{"formula": "gaseous AlH(NEtMe)", "case": "name: (ethylmethylamido)hydridoaluminium", "xc": "r²SCAN-D4//ωB97X-D3(BJ)", "remark": "not checked against measurements", "IE_v [eV]": 7.43, "adiabatic IE [eV]": 6.34, "vertical EA [eV]": 0.44, "AEA [eV]": 0.92, "vertical detachment energy (VDE) of the anion [eV]": 1.17}
{"formula": "gaseous Fe(CO)5", "case": "name: pentacarbonyliron", "xc": "PBE0-D3(BJ)//ωB97X-D3(BJ)", "remark": "not checked against measurements; the double hybrid and the other functionals disagree", "IE_v [eV]": 8.44, "AEA [eV]": 0.82, "vertical detachment energy (VDE) of the anion [eV]": 2.13}
{"formula": "gaseous GaH3(NHMe2)", "case": "name: (dimethylamine)trihydridogallium", "xc": "ωB97M-V//ωB97X-D3(BJ)", "remark": "not checked against measurements", "IE_v [eV]": 9.85, "first adiabatic ionization energy (cation fragmented but still loosely held together) [eV]": 8.12}
{"formula": "gaseous HfF4(NHMe2)", "case": "name: (dimethylamine)tetrafluorohafnium", "xc": "PBE0-D3(BJ)//ωB97X-D3(BJ)", "remark": "not checked against measurements", "IE_v [eV]": 11.07, "first adiabatic ionization energy (cation fragmented but still loosely held together) [eV]": 8.77}
{"formula": "gaseous Ir(EtCp)", "case": "name: (ethylcyclopentadienyl)iridium", "xc": "B2GP-PLYP-D3(BJ)//ωB97X-D3(BJ)", "remark": "not checked against measurements", "IE_v [eV]": 6.31, "adiabatic IE [eV]": 6.15, "vertical EA [eV]": 0.99, "AEA [eV]": 1.08, "vertical detachment energy (VDE) of the anion [eV]": 1.24}
{"formula": "gaseous IO2", "case": "name: iodine dioxide", "xc": "B2GP-PLYP-D3(BJ)//ωB97X-D3(BJ)", "remark": "not checked against measurements", "IE_v [eV]": 10.55, "adiabatic IE [eV]": 10.54, "vertical EA [eV]": 2.20, "AEA [eV]": 2.44, "vertical detachment energy (VDE) of the anion [eV]": 2.43}
{"formula": "gaseous WS3", "case": "name: tungsten trisulfide", "xc": "CCSD(T)//ωB97X-D3(BJ)", "remark": "not checked against measurements", "IE_v [eV]": 8.90, "adiabatic IE [eV]": 8.77, "vertical EA [eV]": 3.19, "AEA [eV]": 3.60}
{"formula": "gaseous Si(OMe)3(OAc)", "case": "name: (acetato)trimethoxysilane", "xc": "B2GP-PLYP-D3(BJ)//ωB97X-D3(BJ)", "remark": "not checked against measurements", "IE_v [eV]": 10.48, "adiabatic IE [eV]": 9.43}
{"formula": "gaseous PH2(OH)", "case": "name: hydroxyphosphine", "xc": "r²SCAN-D4//ωB97X-D3(BJ)", "remark": "not checked against measurements", "IE_v [eV]": 9.77, "adiabatic IE [eV]": 8.97}
{"formula": "gaseous GaMe2(nPr)", "case": "name: dimethyl(propyl)gallium", "xc": "r²SCAN-D4//ωB97X-D3(BJ)", "remark": "this method's mean absolute error is over its lab check's limit", "IE_v [eV]": 8.65}
{"formula": "gaseous Ga(CH2tBu)Cl2", "case": "name: dichloro(neopentyl)gallium", "xc": "B2GP-PLYP-D3(BJ)//ωB97X-D3(BJ)", "IE_v [eV]": 10.26}
{"formula": "gaseous GaCl(NMe3)", "case": "name: chloro(trimethylamine)gallium", "xc": "r²SCAN-D4//ωB97X-D3(BJ)", "remark": "not checked against measurements", "IE_v [eV]": 8.05, "adiabatic IE [eV]": 7.52}
{"formula": "gaseous Zr(NH2)(NMe2)", "case": "name: amido(dimethylamido)zirconium", "xc": "PBE0-D3(BJ)//ωB97X-D3(BJ)", "remark": "not checked against measurements; a ground state's spin is unsure; not a one-electron transition, so may not be a spectrum's first strong band", "IE_v [eV]": 5.83}
{"formula": "gaseous AlH2(SMe)", "case": "name: dihydrido(methanethiolato)aluminium", "xc": "B2GP-PLYP-D3(BJ)//ωB97X-D3(BJ)", "remark": "not checked against measurements", "IE_v [eV]": 9.40, "adiabatic IE [eV]": 8.96, "AEA [eV]": 0.32, "vertical detachment energy (VDE) of the anion [eV]": 1.15}
{"formula": "gaseous FeCl(CO)2", "case": "name: dicarbonylchloroiron", "xc": "PBE0-D3(BJ)//ωB97X-D3(BJ)", "remark": "not checked against measurements; a ground state's spin is unsure", "IE_v [eV]": 8.30, "adiabatic IE [eV]": 7.87, "vertical EA [eV]": 1.60, "AEA [eV]": 2.05}
{"formula": "gaseous AlMe2(SMe)", "case": "name: (methanethiolato)dimethylaluminium", "xc": "B2GP-PLYP-D3(BJ)//ωB97X-D3(BJ)", "remark": "not checked against measurements", "IE_v [eV]": 8.98, "adiabatic IE [eV]": 8.53, "AEA [eV]": 0.11, "vertical detachment energy (VDE) of the anion [eV]": 0.97}
{"formula": "gaseous AlH(AsH3)", "case": "name: (arsine)hydridoaluminium", "xc": "B2GP-PLYP-D3(BJ)//ωB97X-D3(BJ)", "remark": "not checked against measurements; the neutral has a lower form", "IE_v [eV]": 7.34, "adiabatic IE [eV]": 6.90, "vertical EA [eV]": 0.16, "adiabatic electron affinity (rearranged anion) [eV]": 2.14}
{"formula": "gaseous YMeCl2", "case": "name: dichloro(methyl)yttrium", "xc": "ωB97M-V//ωB97X-D3(BJ)", "remark": "not checked against measurements", "IE_v [eV]": 9.59, "adiabatic IE [eV]": 8.64, "vertical EA [eV]": 0.99, "AEA [eV]": 1.13, "vertical detachment energy (VDE) of the anion [eV]": 1.28}
{"formula": "gaseous AlMe2Et", "case": "name: ethyldimethylaluminium", "xc": "PBE0-D3(BJ)//ωB97X-D3(BJ)", "IE_v [eV]": 9.00, "adiabatic IE [eV]": 8.17}
{"formula": "gaseous Ir(MeCp)", "case": "name: (methylcyclopentadienyl)iridium", "xc": "ωB97M-V//ωB97X-D3(BJ)", "remark": "not checked against measurements", "IE_v [eV]": 6.32, "adiabatic IE [eV]": 6.18, "vertical EA [eV]": 0.92, "AEA [eV]": 1.07, "vertical detachment energy (VDE) of the anion [eV]": 1.08}
{"formula": "gaseous BCl2(OtBu)", "case": "name: (tert-butoxy)dichloroborane", "xc": "r²SCAN-D4//ωB97X-D3(BJ)", "remark": "not checked against measurements", "IE_v [eV]": 10.07, "adiabatic IE [eV]": 9.71}
{"formula": "gaseous HfH3Cl", "case": "name: chlorotrihydridohafnium", "xc": "CCSD(T)//ωB97X-D3(BJ)", "remark": "not checked against measurements", "IE_v [eV]": 11.18, "adiabatic IP (cation undergoes rearrangement) [eV]": 9.02, "vertical EA [eV]": 0.43, "AEA [eV]": 0.67, "vertical detachment energy (VDE) of the anion [eV]": 1.14}
{"formula": "gaseous Si(CF3)Cl2", "case": "name: dichloro(trifluoromethyl)silicon", "xc": "r²SCAN-D4//ωB97X-D3(BJ)", "remark": "not checked against measurements", "IE_v [eV]": 9.33, "adiabatic IE [eV]": 8.30, "vertical EA [eV]": 1.86, "vertical detachment energy (VDE) of the anion [eV]": 3.52}
{"formula": "gaseous [CuH]2", "case": "name: copper monohydride dimer", "xc": "PBE0-D3(BJ)//ωB97X-D3(BJ)", "remark": "not checked against measurements; the double hybrid and the other functionals disagree", "IE_v [eV]": 8.26}
{"formula": "gaseous PdMe2", "case": "name: dimethylpalladium", "xc": "B2GP-PLYP-D3(BJ)//ωB97X-D3(BJ)", "remark": "not checked against measurements", "IE_v [eV]": 8.35, "adiabatic IE [eV]": 8.24, "AEA [eV]": 0.54, "vertical detachment energy (VDE) of the anion [eV]": 2.53}
{"formula": "gaseous RuBr(CO)2", "case": "name: bromodicarbonylruthenium", "xc": "PBE0-D3(BJ)//ωB97X-D3(BJ)", "remark": "not checked against measurements", "IE_v [eV]": 9.25, "adiabatic IE [eV]": 8.70, "vertical EA [eV]": 2.40, "AEA [eV]": 2.64, "vertical detachment energy (VDE) of the anion [eV]": 2.80}
{"formula": "gaseous ReCl2", "case": "name: rhenium dichloride", "xc": "B2GP-PLYP-D3(BJ)//ωB97X-D3(BJ)", "remark": "not checked against measurements", "IE_v [eV]": 9.36, "adiabatic IE [eV]": 8.80, "vertical EA [eV]": 2.29, "AEA [eV]": 2.30, "vertical detachment energy (VDE) of the anion [eV]": 2.34}
{"formula": "gaseous TaI2", "case": "name: tantalum diiodide", "xc": "B2GP-PLYP-D3(BJ)//ωB97X-D3(BJ)", "remark": "not checked against measurements; a ground state's spin is unsure", "IE_v [eV]": 7.40, "adiabatic IE [eV]": 7.20, "AEA [eV]": 1.84}
{"formula": "gaseous HfCl2(NH2)2", "case": "name: diamidodichlorohafnium", "xc": "r²SCAN-D4//ωB97X-D3(BJ)", "remark": "not checked against measurements", "IE_v [eV]": 9.43, "adiabatic IE [eV]": 8.82, "AEA [eV]": 0.20, "vertical detachment energy (VDE) of the anion [eV]": 1.78}
{"formula": "gaseous IrCp(NCMe)", "case": "name: (acetonitrile)(cyclopentadienyl)iridium", "xc": "ωB97M-V//ωB97X-D3(BJ)", "remark": "not checked against measurements", "IE_v [eV]": 5.67, "adiabatic IE [eV]": 5.55, "AEA [eV]": 0.69, "vertical detachment energy (VDE) of the anion [eV]": 1.43}
{"formula": "gaseous SnCl3(NMe2)", "case": "name: trichloro(dimethylamido)tin", "xc": "PBE0-D3(BJ)//ωB97X-D3(BJ)", "remark": "not checked against measurements", "IE_v [eV]": 8.85, "adiabatic IE [eV]": 8.13, "vertical EA [eV]": 0.66, "AEA [eV]": 2.04, "vertical detachment energy (VDE) of the anion [eV]": 3.20}
{"formula": "gaseous AlF2I", "case": "name: difluoroiodoaluminium", "xc": "PBE0-D3(BJ)//ωB97X-D3(BJ)", "IE_v [eV]": 10.57, "adiabatic IE [eV]": 10.17}